formula & case & method & E_def(surface) [eV] & energy cost of distorting the adsorbate from its free geometry to its adsorbed geometry [eV] & adsorbate-surface interaction energy relative to the deformed fragments [eV] & non-local van der Waals contribution to the adsorption energy [eV] \\
\hline
butanal adsorbed on bare monoclinic WO3(001) & molecularly adsorbed at 0.92 per nm² & r2SCAN+rVV10 & 0.21 & 0.05 & -1.68 & -0.35 \\